Q: What does HSE06 give for the (001) surface of CaO2 (space group Immm) (6.8 Å film)?
A: The calculated Eg^dir is 3.957 eV.

Q: What does sX-LDA give for the (001) surface of InGa2AlO6 (space group C2/c) (10.4 Å film)?
A: The calculated Eg^dir is 3.047 eV.